Relaxed structures from a DFT study of these cases:
- a regular Ge-Ge bond with added F near the interface of nitrided GeO2 on Ge(001)
- a regular Ge-Ge bond near the interface of nitrided GeO2 on Ge(001)

They can include metastable forms and reference structures, such as a clean host or a free molecule. Learned potentials proposed many of the starting structures, and made any amorphous part.

A periodic cell (FGe125H4N8O56, charge -1), relaxed in r2SCAN:
194
Lattice="11.3532 0 0 0 11.3532 0 0.4159 -0.037 28.0251" pbc="T T T"
O 5.528 0.08 0.177
O 5.423 5.717 0.29
O 0.207 6.234 0.367
Ge 6.931 6.604 0.679
Ge 4.545 10.086 0.816
Ge 1.196 0.963 0.886
Ge 9.579 3.575 0.946
Ge 4.429 4.449 1.021
Ge 10.663 10.627 0.986
Ge 7.722 1.96 1.136
Ge 1.567 7.137 1.127
Ge 8.68 5.597 2.129
Ge 5.936 8.485 2.064
Ge 0.172 2.784 2.192
Ge 8.795 0.12 2.317
Ge 5.844 2.907 2.324
Ge 0.195 8.748 2.301
Ge 2.972 11.313 2.26
Ge 2.958 5.692 2.47
Ge 10.067 7.144 3.541
Ge 4.404 1.427 3.641
Ge 7.321 9.923 3.556
Ge 1.517 4.2 3.704
Ge 7.261 4.351 3.736
Ge 4.476 7.203 3.665
Ge 10.164 1.486 3.801
Ge 1.637 9.979 3.818
Ge 0.117 5.71 5.033
Ge 8.691 8.531 5.047
Ge 5.875 11.343 5.007
Ge 2.987 2.824 5.105
Ge 8.688 2.908 5.133
Ge 5.852 5.772 5.121
Ge 0.202 0.052 5.19
Ge 3.06 8.537 5.152
Ge 7.27 1.421 6.475
Ge 4.419 4.29 6.484
Ge 10.094 4.327 6.537
Ge 1.592 7.077 6.483
Ge 7.279 7.166 6.533
Ge 10.113 9.94 6.512
Ge 4.477 9.977 6.524
Ge 1.604 1.453 6.595
Ge 3.039 0.013 7.947
Ge 8.691 0.021 7.92
Ge 5.843 2.85 7.883
Ge 3.005 5.681 7.936
Ge 8.686 5.739 7.939
Ge 0.188 8.51 7.904
Ge 0.164 2.896 7.959
Ge 5.862 8.558 7.967
Ge 4.441 1.442 9.337
Ge 7.251 4.293 9.299
Ge 1.621 9.912 9.337
Ge 10.094 1.454 9.372
Ge 1.596 4.279 9.382
Ge 4.424 7.113 9.373
Ge 10.123 7.131 9.351
Ge 7.292 9.973 9.366
Ge 0.192 11.329 10.73
Ge 5.857 0.036 10.751
Ge 3.021 2.831 10.765
Ge 8.644 2.917 10.754
Ge 0.181 5.722 10.768
Ge 5.858 5.673 10.768
Ge 3.013 8.522 10.826
Ge 8.706 8.54 10.765
Ge 1.623 1.362 12.156
Ge 7.201 1.508 12.161
Ge 4.44 4.236 12.184
Ge 10.071 4.353 12.169
Ge 1.574 7.089 12.249
Ge 7.293 7.109 12.177
Ge 10.138 9.927 12.183
Ge 4.491 9.959 12.205
Ge 8.676 0.086 13.441
Ge 11.476 2.813 13.423
Ge 3.086 0.005 13.645
Ge 3.029 5.615 13.594
Ge 5.907 8.51 13.619
Ge 5.775 2.832 13.706
Ge 8.699 5.785 13.686
Ge 11.484 8.485 13.692
Ge 10.052 1.476 14.872
Ge 1.528 4.117 14.864
Ge 7.363 10.049 14.915
Ge 7.287 4.266 15.004
Ge 4.455 7.059 14.988
Ge 1.655 9.91 14.998
Ge 4.389 1.391 15.253
Ge 10 7.224 15.297
Ge 11.57 0.104 16.163
Ge 0.346 5.711 16.251
Ge 8.73 2.886 16.353
Ge 6.005 5.804 16.4
Ge 2.772 8.152 16.356
Ge 2.53 2.568 16.518
Ge 9.064 9.283 16.515
Ge 5.984 11.291 16.503
O 1.682 6.797 16.59
O 7.164 7.095 16.863
N 1.223 1.352 17.198
H 9.664 3.728 17.212
N 10.47 10.325 17.195
O 4.97 10.186 17.471
Ge 7.246 1.606 17.785
O 11.541 4.779 17.785
N 2.968 3.644 18.013
O 5.406 5.27 17.986
O 5.708 2.482 18.068
O 3.214 8.224 18.061
N 8.086 9.397 18.114
Ge 7.326 7.782 18.487
Ge 4.704 3.794 18.618
Ge 4.571 9.041 18.74
Ge 1.552 0.668 18.846
Ge 11.111 9.638 18.799
O 1.39 10.268 18.808
Ge 1.556 4.471 18.86
O 11.238 7.9 18.908
O 5.764 7.87 19.227
O 3.215 0.978 19.265
N 8.208 1.131 19.325
O 8.428 6.765 19.334
Ge 8.425 10.624 19.497
O 1.893 6.005 19.617
O 8.577 3.995 19.774
O 0.412 0.965 20.132
O 10.031 10.196 20.074
O 0.97 3.591 20.241
Ge 0.5 6.89 20.214
O 4.137 9.734 20.269
O 4.811 3.807 20.368
Ge 8.864 5.577 20.51
Ge 3.91 0.05 20.587
Ge 8.456 2.447 20.635
O 7.168 10.128 20.582
O 5.402 0.899 20.841
O 10.564 5.86 20.832
Ge 11.63 2.333 21.198
Ge 5.392 2.546 21.451
O 1.17 7.847 21.496
O 9.926 2.399 21.616
O 7.111 2.697 21.779
O 2.859 0.131 21.96
O 7.913 5.64 21.972
Ge 7.255 9.912 22.316
O 8.184 8.426 22.404
O 1.216 2.271 22.685
O 4.2 2.577 22.757
H 5.867 9.913 22.906
Ge 2.783 1.538 23.006
O 8.279 11.195 22.966
Ge 7.555 6.957 23.089
Ge 1.545 7.411 23.145
O 5.819 7.213 23.174
O 1.645 5.636 23.331
O 3.127 8.058 23.549
O 11.578 8.237 23.954
H 8.423 4.008 24.272
Ge 4.512 7.283 24.318
O 2.941 0.839 24.582
O 8.35 6.74 24.574
O 4.166 5.613 24.711
Ge 8.561 11.305 24.699
Ge 2.493 5.117 24.814
O 9.408 1.434 25.034
Ge 11.052 9.306 25.231
O 9.374 9.806 25.159
O 2.583 3.432 25.273
N 8.221 4.05 25.267
O 0.446 10.905 25.252
O 6.928 11.274 25.408
Ge 2.03 -0.002 25.823
O 4.94 8.191 25.752
O 1.758 6.245 25.914
Ge 8.556 5.707 26.009
O 10.328 5.671 26.123
O 5.006 1.891 26.167
Ge 8.949 2.689 26.223
O 2.656 9.762 26.15
Ge 3.426 2.549 26.596
Ge 6.364 0.928 26.742
Ge 11.614 6.612 26.726
O 11.308 8.347 26.683
Ge 3.908 8.875 27.01
O 7.934 7 27.1
N 2.252 1.223 27.16
O 10.361 3.039 27.265
N 7.797 1.816 27.35
H 10.507 10.315 27.633
F 8.248 4.59 27.654
O 3.674 3.719 27.878
O 3.098 7.574 27.868

A periodic cell (FGe125H4N8O56, charge -1), relaxed in r2SCAN:
194
Lattice="11.3532 0 0 0 11.3532 0 0.4159 -0.037 28.0251" pbc="T T T"
F 0.226 4.422 0.104
O 5.481 0.099 0.192
O 5.652 5.471 0.238
O 11.341 6.91 0.41
Ge 10.006 3.675 0.695
Ge 6.947 6.594 0.769
Ge 4.539 10.081 0.836
Ge 1.223 0.921 0.945
Ge 7.845 2.098 1.073
Ge 4.48 4.394 1.05
Ge 10.723 10.575 1.055
Ge 1.578 7.265 1.166
Ge 8.797 5.519 2.032
Ge 5.903 8.457 2.105
Ge 8.781 0.128 2.234
Ge 0.166 2.663 2.303
Ge 5.89 2.836 2.326
Ge 3.005 11.295 2.317
Ge 2.936 5.669 2.4
Ge 0.266 8.798 2.474
Ge 10.101 7.112 3.532
Ge 7.357 9.906 3.536
Ge 4.447 1.405 3.675
Ge 1.547 4.161 3.69
Ge 7.33 4.313 3.682
Ge 4.441 7.152 3.672
Ge 10.122 1.391 3.839
Ge 1.703 10.017 3.944
Ge 0.147 5.674 5.024
Ge 8.717 8.499 5.036
Ge 5.907 11.302 5.017
Ge 3.019 2.811 5.113
Ge 8.702 2.879 5.14
Ge 5.904 5.742 5.078
Ge 3.099 8.51 5.207
Ge 0.21 0.051 5.261
Ge 7.288 1.394 6.484
Ge 4.467 4.268 6.472
Ge 10.123 4.298 6.533
Ge 1.606 7.042 6.494
Ge 7.296 7.146 6.522
Ge 10.128 9.898 6.53
Ge 1.627 1.464 6.622
Ge 4.522 9.949 6.554
Ge 3.058 -0.009 7.949
Ge 8.711 -0.006 7.927
Ge 5.862 2.82 7.889
Ge 3.041 5.654 7.929
Ge 8.705 5.712 7.924
Ge 0.205 8.472 7.917
Ge 0.183 2.888 7.982
Ge 5.896 8.527 7.985
Ge 4.456 1.417 9.343
Ge 7.274 4.267 9.293
Ge 1.639 9.885 9.337
Ge 10.115 1.429 9.376
Ge 1.625 4.264 9.389
Ge 4.445 7.085 9.377
Ge 10.135 7.097 9.355
Ge 7.317 9.948 9.377
Ge 0.21 11.302 10.729
Ge 5.872 0.009 10.753
Ge 3.037 2.805 10.77
Ge 8.661 2.892 10.75
Ge 5.878 5.643 10.764
Ge 0.201 5.698 10.771
Ge 3.031 8.495 10.823
Ge 8.727 8.512 10.771
Ge 1.636 1.335 12.157
Ge 7.215 1.485 12.157
Ge 4.46 4.211 12.182
Ge 10.087 4.325 12.165
Ge 1.591 7.067 12.248
Ge 7.307 7.083 12.174
Ge 4.505 9.932 12.204
Ge 10.156 9.903 12.183
Ge 8.688 0.063 13.436
Ge 11.486 2.785 13.419
Ge 3.047 5.591 13.589
Ge 5.919 8.482 13.615
Ge 3.098 11.327 13.642
Ge 5.788 2.802 13.702
Ge 8.71 5.756 13.679
Ge 11.501 8.461 13.686
Ge 10.059 1.453 14.87
Ge 1.544 4.088 14.851
Ge 7.371 10.024 14.904
Ge 7.295 4.239 14.997
Ge 4.466 7.035 14.989
Ge 1.666 9.882 14.997
Ge 4.401 1.359 15.246
Ge 10.015 7.195 15.278
Ge 11.574 0.074 16.154
Ge 0.361 5.689 16.226
Ge 8.734 2.864 16.351
Ge 6.008 5.768 16.396
Ge 2.782 8.127 16.356
Ge 2.534 2.528 16.502
Ge 9.075 9.246 16.488
Ge 5.995 11.263 16.501
O 1.697 6.767 16.591
O 7.183 7.043 16.864
N 1.228 1.317 17.194
H 9.66 3.704 17.22
N 10.469 10.3 17.183
O 4.977 10.171 17.48
Ge 7.243 1.589 17.779
O 11.53 4.756 17.755
N 2.953 3.59 18.008
O 5.391 5.232 17.976
O 5.705 2.448 18.098
O 3.217 8.207 18.063
N 8.096 9.362 18.08
Ge 7.335 7.755 18.476
Ge 4.685 3.762 18.614
Ge 4.579 9.018 18.741
Ge 1.556 0.63 18.839
Ge 1.533 4.419 18.833
Ge 11.103 9.608 18.786
O 1.385 10.232 18.8
O 11.247 7.87 18.884
O 5.766 7.832 19.209
O 3.211 0.944 19.285
N 8.211 1.119 19.317
O 8.437 6.752 19.343
Ge 8.417 10.606 19.452
O 1.904 5.945 19.585
O 8.626 3.989 19.808
O 0.433 0.913 20.143
O 10.009 10.161 20.058
O 0.862 3.574 20.198
Ge 0.538 6.868 20.18
O 4.134 9.7 20.276
O 4.755 3.773 20.367
Ge 8.899 5.579 20.524
O 7.088 10.099 20.451
Ge 3.899 0.013 20.605
Ge 8.453 2.427 20.642
O 5.391 0.865 20.87
O 10.588 5.901 20.866
Ge 11.614 2.293 21.185
Ge 5.373 2.526 21.444
O 1.294 7.828 21.409
O 9.916 2.314 21.624
O 7.087 2.724 21.745
O 2.871 0.091 21.999
O 7.953 5.688 21.991
Ge 7.077 9.943 22.188
O 8.094 8.518 22.345
O 1.225 2.268 22.657
H 5.677 9.843 22.74
O 4.2 2.555 22.77
O 7.977 11.318 22.823
Ge 2.777 1.522 23.013
Ge 7.58 7.025 23.056
Ge 1.577 7.505 23.096
O 5.848 7.14 23.265
O 1.585 5.749 23.434
O 3.172 8.106 23.522
O 11.642 8.517 23.724
Ge 4.506 7.317 24.355
Ge 8.361 0.088 24.533
O 8.488 6.946 24.519
O 2.897 0.878 24.618
O 9.084 1.654 24.792
O 4.109 5.676 24.808
Ge 2.426 5.201 24.915
O 9.301 9.998 24.872
Ge 10.959 9.463 25.02
O 2.524 3.504 25.326
O 11.725 11.031 25.271
O 6.815 11.289 25.394
N 7.968 4.287 25.694
H 6.959 4.203 25.763
O 4.921 8.275 25.757
Ge 1.973 0.037 25.854
Ge 8.602 5.953 25.94
O 1.718 6.335 26.035
O 4.965 1.948 26.163
Ge 8.8 2.729 26.172
O 10.304 5.653 26.206
O 2.549 9.77 26.185
O 10.996 8.388 26.38
Ge 3.373 2.587 26.627
Ge 11.534 6.752 26.724
Ge 6.285 0.937 26.754
O 10.295 2.966 27.027
Ge 3.872 8.944 27.016
N 2.24 1.234 27.205
O 7.97 7.018 27.189
N 7.717 1.846 27.325
H 10.73 10.037 27.711
O 3.709 3.74 27.892
O 3.173 7.612 27.927

A periodic cell (FGe125H4N8O56, charge -1), relaxed in r2SCAN:
194
Lattice="11.3532 0 0 0 11.3532 0 0.4159 -0.037 28.0251" pbc="T T T"
O 5.473 0.051 0.158
O 5.669 5.473 0.236
O 0.195 6.362 0.336
Ge 7.056 6.472 0.851
Ge 4.556 10.03 0.879
Ge 1.239 0.972 0.988
Ge 4.458 4.428 1.025
Ge 10.725 10.62 1.016
Ge 7.44 1.68 1.105
F 8.616 3.038 1.091
Ge 1.567 7.191 1.186
Ge 0.104 2.938 2.042
Ge 8.957 5.4 2.091
Ge 5.978 8.429 2.101
Ge 8.819 0.081 2.322
Ge 2.998 11.273 2.317
Ge 5.774 2.88 2.396
Ge 0.16 8.746 2.391
Ge 2.981 5.704 2.459
Ge 9.975 7.16 3.586
Ge 7.326 9.921 3.592
Ge 4.363 1.415 3.717
Ge 10.134 1.607 3.701
Ge 1.516 4.19 3.667
Ge 7.305 4.387 3.674
Ge 4.469 7.209 3.694
Ge 1.62 9.988 3.859
Ge 5.872 -0.005 5.035
Ge 0.118 5.735 5.001
Ge 0.163 0.133 5.13
Ge 2.963 2.861 5.136
Ge 8.654 2.935 5.123
Ge 5.86 5.748 5.098
Ge 8.704 8.582 5.112
Ge 3.045 8.543 5.183
Ge 7.276 1.433 6.485
Ge 4.425 4.307 6.497
Ge 10.104 4.337 6.511
Ge 1.575 7.072 6.488
Ge 7.27 7.164 6.524
Ge 4.477 9.973 6.542
Ge 10.115 10.015 6.524
Ge 1.578 1.468 6.59
Ge 3.024 0.021 7.937
Ge 8.689 0.053 7.947
Ge 5.841 2.858 7.885
Ge 2.998 5.691 7.942
Ge 8.692 5.743 7.921
Ge 0.184 8.539 7.89
Ge 0.148 2.905 7.96
Ge 5.859 8.545 7.973
Ge 4.431 1.449 9.329
Ge 7.257 4.301 9.292
Ge 10.118 7.148 9.335
Ge 1.617 9.918 9.336
Ge 10.086 1.475 9.391
Ge 1.588 4.285 9.378
Ge 4.416 7.115 9.38
Ge 7.288 9.974 9.36
Ge 5.846 0.034 10.74
Ge 0.187 11.336 10.726
Ge 3.011 2.835 10.76
Ge 8.638 2.934 10.764
Ge 0.173 5.732 10.758
Ge 5.857 5.674 10.76
Ge 3.008 8.527 10.825
Ge 8.7 8.543 10.76
Ge 7.193 1.506 12.148
Ge 1.618 1.364 12.153
Ge 4.439 4.235 12.174
Ge 10.068 4.363 12.169
Ge 1.573 7.088 12.241
Ge 7.289 7.108 12.169
Ge 10.134 9.929 12.175
Ge 4.487 9.959 12.201
Ge 8.671 0.088 13.43
Ge 11.47 2.816 13.417
Ge 3.08 0.001 13.637
Ge 3.032 5.614 13.587
Ge 5.903 8.505 13.609
Ge 5.767 2.821 13.691
Ge 8.689 5.782 13.68
Ge 11.48 8.48 13.676
Ge 10.046 1.475 14.867
Ge 1.532 4.109 14.854
Ge 7.365 10.038 14.898
Ge 7.279 4.249 14.987
Ge 4.46 7.053 14.989
Ge 1.65 9.9 14.984
Ge 4.388 1.379 15.242
Ge 10.004 7.209 15.275
Ge 11.564 0.091 16.147
Ge 0.349 5.704 16.234
Ge 8.722 2.883 16.35
Ge 2.766 8.144 16.342
Ge 6.002 5.774 16.395
Ge 2.526 2.549 16.503
Ge 9.072 9.255 16.479
Ge 5.986 11.278 16.487
O 1.678 6.791 16.594
O 7.208 7.017 16.872
N 1.224 1.33 17.189
H 9.645 3.732 17.213
N 10.464 10.311 17.18
O 4.973 10.197 17.485
Ge 7.239 1.591 17.775
O 11.529 4.778 17.772
N 2.949 3.605 18.016
O 5.395 5.229 17.976
O 3.202 8.228 18.049
O 5.697 2.44 18.109
N 8.098 9.357 18.075
Ge 7.335 7.751 18.475
Ge 4.685 3.763 18.615
Ge 4.573 9.023 18.722
Ge 1.557 0.639 18.831
Ge 1.536 4.443 18.846
Ge 11.104 9.618 18.778
O 1.386 10.242 18.796
O 11.241 7.88 18.895
O 5.751 7.826 19.175
O 3.211 0.95 19.288
N 8.193 1.103 19.319
O 8.412 6.771 19.398
Ge 8.419 10.595 19.449
O 1.902 5.967 19.61
O 8.617 3.978 19.795
O 0.43 0.926 20.131
O 10.016 10.17 20.054
O 0.88 3.589 20.214
Ge 0.525 6.882 20.195
O 4.136 9.69 20.268
O 4.769 3.769 20.37
Ge 8.895 5.56 20.528
O 7.124 10.024 20.462
Ge 3.9 0.003 20.596
Ge 8.454 2.416 20.634
O 5.396 0.844 20.867
O 10.584 5.891 20.864
Ge 11.616 2.3 21.179
Ge 5.38 2.508 21.433
O 1.241 7.853 21.449
O 9.918 2.323 21.618
O 7.094 2.691 21.749
O 2.868 0.078 21.99
O 7.969 5.613 22.014
Ge 7.135 9.832 22.191
O 8.173 8.426 22.397
O 1.221 2.255 22.657
H 5.735 9.761 22.743
O 4.202 2.542 22.758
O 8.073 11.182 22.824
Ge 2.778 1.511 22.997
Ge 7.637 6.938 23.107
Ge 1.61 7.448 23.101
O 1.689 5.668 23.303
O 5.915 7.155 23.309
O 3.206 8.062 23.517
O 11.651 8.329 23.877
Ge 4.546 7.293 24.368
Ge 8.39 11.291 24.539
O 2.903 0.867 24.604
O 8.551 6.764 24.561
O 9.02 1.539 24.782
Ge 2.513 5.147 24.795
O 4.192 5.623 24.757
O 9.34 9.874 24.983
Ge 11.015 9.377 25.118
O 2.579 3.46 25.256
O 0.402 10.967 25.26
O 6.797 11.116 25.328
O 1.778 6.356 25.83
O 4.923 8.223 25.796
Ge 1.991 0.031 25.852
N 8.07 4.15 25.905
Ge 8.688 5.835 26.025
O 5.008 1.884 26.114
H 7.082 4.08 26.127
Ge 8.876 2.549 26.231
O 10.43 5.556 26.213
O 2.614 9.79 26.178
Ge 3.433 2.55 26.573
O 11.133 8.36 26.552
Ge 6.282 0.794 26.656
Ge 11.664 6.705 26.687
O 10.49 2.579 26.863
Ge 3.874 8.908 27.05
N 2.219 1.273 27.18
N 7.733 1.629 27.296
O 8.085 6.919 27.253
Ge 11.716 3.659 27.559
H 10.608 10.294 27.65
O 3.737 3.75 27.809
O 3.047 7.595 27.863

A periodic cell (FGe125H4N8O56, net moment 1 μB), relaxed in r2SCAN:
194
Lattice="11.3532 0 0 0 11.3532 0 0.4159 -0.037 28.0251" pbc="T T T"
O 5.482 0.056 0.169
O 5.677 5.455 0.218
O 0.196 6.374 0.343
Ge 7.011 6.517 0.791
Ge 4.514 10.065 0.867
Ge 1.188 1.033 0.959
Ge 4.444 4.433 1.015
Ge 10.697 10.648 0.994
Ge 7.459 1.739 1.088
F 8.603 3.13 1.062
Ge 1.575 7.204 1.175
Ge 0.04 3.012 2.077
Ge 5.937 8.455 2.111
Ge 8.813 5.515 2.208
Ge 8.815 0.119 2.312
Ge 2.966 11.335 2.315
Ge 5.763 2.885 2.381
Ge 0.178 8.78 2.357
Ge 2.978 5.714 2.453
Ge 10.05 7.184 3.599
Ge 7.333 9.934 3.571
Ge 4.375 1.418 3.721
Ge 10.137 1.607 3.719
Ge 1.53 4.195 3.674
Ge 7.263 4.345 3.729
Ge 4.466 7.2 3.7
Ge 1.623 10.008 3.854
Ge 0.147 5.728 5.026
Ge 5.878 11.341 5.039
Ge 0.167 0.13 5.144
Ge 2.971 2.854 5.141
Ge 5.847 5.76 5.132
Ge 8.694 8.576 5.099
Ge 8.663 2.92 5.151
Ge 3.049 8.553 5.18
Ge 7.271 1.426 6.499
Ge 4.415 4.301 6.513
Ge 10.103 4.344 6.523
Ge 1.587 7.087 6.502
Ge 7.274 7.169 6.535
Ge 4.478 9.976 6.545
Ge 10.116 10.005 6.521
Ge 1.579 1.472 6.598
Ge 3.025 0.023 7.945
Ge 5.839 2.856 7.898
Ge 8.693 5.748 7.935
Ge 0.185 8.541 7.901
Ge 8.687 0.042 7.95
Ge 0.149 2.909 7.968
Ge 2.998 5.694 7.956
Ge 5.857 8.551 7.982
Ge 4.431 1.446 9.341
Ge 7.258 4.299 9.298
Ge 10.122 7.149 9.346
Ge 1.62 9.919 9.343
Ge 10.09 1.469 9.391
Ge 1.588 4.285 9.388
Ge 4.421 7.114 9.389
Ge 7.289 9.972 9.371
Ge 5.847 0.032 10.75
Ge 0.19 11.334 10.734
Ge 3.011 2.833 10.769
Ge 8.641 2.928 10.765
Ge 0.174 5.731 10.768
Ge 5.859 5.67 10.769
Ge 3.011 8.525 10.832
Ge 8.701 8.541 10.77
Ge 1.619 1.361 12.161
Ge 7.196 1.505 12.153
Ge 4.44 4.233 12.182
Ge 10.069 4.358 12.173
Ge 1.577 7.086 12.248
Ge 7.291 7.104 12.176
Ge 10.136 9.928 12.181
Ge 4.489 9.956 12.208
Ge 8.673 0.087 13.436
Ge 11.47 2.813 13.422
Ge 3.082 -0.002 13.642
Ge 3.035 5.612 13.596
Ge 5.905 8.501 13.615
Ge 5.768 2.816 13.696
Ge 8.689 5.775 13.685
Ge 11.483 8.478 13.68
Ge 10.048 1.472 14.872
Ge 1.533 4.105 14.859
Ge 7.367 10.035 14.9
Ge 7.28 4.243 14.991
Ge 4.464 7.051 14.996
Ge 1.652 9.897 14.987
Ge 4.391 1.374 15.247
Ge 10.006 7.204 15.276
Ge 11.567 0.088 16.15
Ge 0.35 5.7 16.238
Ge 2.768 8.142 16.346
Ge 8.722 2.878 16.355
Ge 6.005 5.767 16.4
Ge 2.528 2.543 16.506
Ge 9.076 9.249 16.477
Ge 5.988 11.27 16.493
O 1.683 6.786 16.585
O 7.218 7.003 16.872
N 1.229 1.324 17.191
H 9.646 3.73 17.216
N 10.466 10.306 17.177
O 4.971 10.186 17.481
Ge 7.239 1.585 17.779
O 11.53 4.779 17.776
N 2.949 3.596 18.019
O 5.396 5.22 17.978
O 5.696 2.431 18.112
O 3.2 8.222 18.053
N 8.102 9.348 18.069
Ge 7.34 7.742 18.474
Ge 4.685 3.754 18.618
Ge 4.576 9.013 18.723
Ge 1.562 0.632 18.833
Ge 1.537 4.435 18.848
Ge 11.108 9.613 18.776
O 1.39 10.236 18.793
O 11.248 7.875 18.888
O 5.754 7.814 19.169
O 3.214 0.943 19.297
N 8.194 1.095 19.321
O 8.417 6.767 19.403
Ge 8.423 10.587 19.443
O 1.911 5.959 19.611
O 8.634 3.97 19.795
O 0.437 0.918 20.134
O 10.018 10.162 20.053
O 0.87 3.588 20.216
Ge 0.537 6.881 20.187
O 4.141 9.678 20.27
O 4.766 3.758 20.373
O 7.12 10.006 20.444
Ge 8.912 5.553 20.523
Ge 3.904 -0.01 20.6
Ge 8.459 2.409 20.635
O 5.399 0.831 20.877
O 10.596 5.9 20.87
Ge 11.616 2.293 21.177
Ge 5.384 2.498 21.433
O 1.26 7.862 21.434
O 9.919 2.307 21.623
O 7.097 2.688 21.747
O 2.877 0.061 22.001
O 7.993 5.601 22.017
Ge 7.116 9.807 22.169
O 8.185 8.425 22.391
O 1.225 2.25 22.656
H 5.716 9.709 22.714
O 4.208 2.534 22.764
O 8.027 11.171 22.814
Ge 2.782 1.506 22.988
Ge 7.684 6.93 23.105
Ge 1.64 7.461 23.081
O 1.709 5.682 23.299
O 5.967 7.126 23.362
O 3.24 8.06 23.51
O 11.686 8.335 23.876
Ge 4.572 7.294 24.375
O 8.646 6.758 24.539
Ge 8.366 11.267 24.519
O 2.893 0.883 24.611
O 8.998 1.517 24.752
Ge 2.525 5.16 24.789
O 4.202 5.632 24.788
O 9.329 9.858 24.958
Ge 11.005 9.372 25.096
O 2.565 3.475 25.262
O 0.377 10.969 25.263
O 6.79 11.1 25.345
Ge 1.968 0.039 25.839
N 8.074 4.144 25.844
O 1.77 6.34 25.845
O 4.929 8.244 25.798
H 7.075 4.08 26.01
Ge 8.711 5.814 25.994
O 5.004 1.88 26.121
Ge 8.858 2.537 26.183
O 2.586 9.797 26.185
O 10.442 5.511 26.284
O 11.095 8.349 26.534
Ge 3.428 2.552 26.558
Ge 6.281 0.792 26.66
Ge 11.663 6.712 26.692
O 10.476 2.565 26.816
Ge 3.863 8.922 27.034
N 2.192 1.291 27.167
O 8.093 6.906 27.215
N 7.731 1.645 27.286
Ge 11.692 3.655 27.478
H 10.593 10.297 27.63
O 3.726 3.741 27.811
O 3.064 7.596 27.857
